Simulation summary

## Pb5Se2Te3 (space group Immm, orthorhombic), (100) face, d_slab = 6.7 Å
WC results
remark: doubtful: it includes the strain energy of another functional's geometry
surface energy: 0.53 J m-2

## Ni4Ir (space group I4/m, tetragonal), (101) face, d_slab = 9.0 Å
DFT-PBEsol results
surface energy: 2.78 J m-2

## Sn3Ba4O10 (space group I4/mmm, tetragonal), Sn-site Pb (site 2 of 2), 1/6 substitution
DFT-PBEsol results
calculated maximum bandgap in the neighbourhood of the Fermi energy: 1.134 eV
calculated E_LUMO − E_HOMO: 1.134 eV

## C40 TiSi2 (space group P6222)
DFT-r2SCAN results
DOS within ~0.4 eV of EF: 0.382 states/eV per atom

## Fe2EuSi2 (space group I4/mmm, tetragonal), (101) face, d_slab = 7.3 Å
DFT-HSE06 results
DOS within ~0.2 eV of EF: 0.327 states/eV per atom
electron spin polarization in an energy window around EF: 63.35 %
maximum spin magnetic moment on a single atom: 6.785 μB

## Hg2SiS4 (space group I-4, tetragonal), neutral antisite S on the Hg sublattice (site 2 of 2), 35 atoms per supercell, pure elements as reference
DFT-PBEsol results
E_form: 1.84 eV

## YFBr2 (space group Immm, orthorhombic)
MACE-MPA-0+D3(BJ) (machine-learned potential) results
average volume per atom: 28.2 Å³/atom

## Zr4RuAlC2 (space group P-6m2), Ge substituting for C, 1 in 8
DFT-HSE06 results
DOS within ~0.4 eV of EF: 0.440 states/eV per atom